First-principles data

- a-SiO2 after densification, reaction Si-O + H2 → Si-H + H-O of one molecule with one Si-O bond, at one 1.65 Å bond picked for a low product, with the attacked Si bonded to 4 O, and the leaving O to 2 Si at an angle of 124° to the bond: r²SCAN+rVV10 (remark: this method missed its lab check on reaction energies; the glass is a bond-switching model) ΔrE relative to the infinitely separated molecule and glass, negative if exoergic 0.28 eV